Calculated properties

We ran r2SCAN on the 197Au Mössbauer spectrum of MgPt2Au (I4/mmm) and found that its Au quadrupole splitting is -1.52 mm/s, its main component V_zz of the EFG tensor at Au is -14.3 ×10²¹ V/m² and its quadrupole asymmetry parameter for gold is 0.00.
We ran r2SCAN + spin-orbit coupling on Co2Ni3Pd (R-3m) and found that its anisotropy constant K is 1.06 MJ/m³, its magnetocrystalline anisotropy (MCA) is 0.091 meV per magnetic atom, its magnetocrystalline anisotropy field μ₀H_A is 2.4 T, its dimensionless magnetic hardness (κ) is 1.04 and its BH_max limit is 244 kJ/m³.